Calculated properties

## V3CrMo (Cmcm)
r²SCAN results
D$_{calc}$: 7.539 g/cm³
lattice constant a: 4.190 Å
lattice parameter b: 14.85 Å
length of lattice vector c: 4.258 Å
Cr–neighbour distance averaged over the 8 closest atoms: 2.574 Å
Mo–neighbour distance averaged over the 8 closest atoms: 2.573 Å

## hexagonal CaRhAs (P$\bar{6}$m2)
r²SCAN results
D$_{calc}$: 5.759 g/cm³
average nearest-neighbor distance: 2.655 Å
lattice constant a: 4.132 Å
length of lattice vector c: 4.249 Å
mean distance between the rhodium site and the 3 closest atoms: 2.386 Å

## monoclinic Pt$_{3}$Se$_{4}$S$_{2}$ (C2/m)
r2SCAN+D3(BJ) results
D$_{calc}$: 8.724 g/cm³
average nearest-neighbor distance: 2.447 Å
lattice constant a: 6.343 Å
lattice parameter b: 10.99 Å
length of lattice vector c: 5.271 Å
interaxial angle β in the conventional cell: 90.36 degrees

## TiMoC (Pmn21)
r²SCAN results
D$_{calc}$: 6.908 g/cm³
average nearest-neighbor distance: 2.099 Å
lattice constant a: 2.975 Å
lattice parameter b: 5.302 Å
length of lattice vector c: 4.749 Å
mean distance between the molybdenum site and the 3 closest atoms: 2.119 Å